{"compound": "bixbyite indium(III) oxide", "system": "pair made of indium-site magnesium and indium-site zirconium (Mg_In–Zr_In), charge +1, spin 1/2, on the In site with 6 O at a mean 2.18 Å and the In site with 6 O at a mean 2.19 Å, about C1 symmetry, nucleus: In with 6 O at 2.13 to 2.19 Å, 2.19 Å from the atom with the most spin", "method": "DD-PBE0 on HSE06 geometries", "indium-115 quadrupole coupling constant eQV_zz/h [MHz]": -92.4, "atomic spin population (Voronoi partitioning) [electrons]": -0.009}